Calculated properties

* a bilayer of H-WSTe (Te-W-S from the bottom) on H-WSTe (S-W-Te from the bottom) with its upper layer shifted 1/6 of the cell's long diagonal from AbA AcA stacking, sites lettered from the bottom, anions in capitals, AbA BaB is at 1/3: r2SCAN+rVV10 (remark: not checked against measurements) energy relative to AbA BaB stacking 51.62 meV per unit cell, interlayer spacing between the facing atomic planes 3.992 Å
* bilayer of H-MoSeTe (Te-Mo-Se from the bottom) on H-MoSeTe (Se-Mo-Te from the bottom) midway between AbA BaB and AbA CbC stacking, stacking sequence read from the bottom up, capital letters denote anions: LDA (remark: not checked against measurements) energy relative to AbA BaB stacking 52.28 meV per unit cell, interlayer spacing between the facing atomic planes 3.655 Å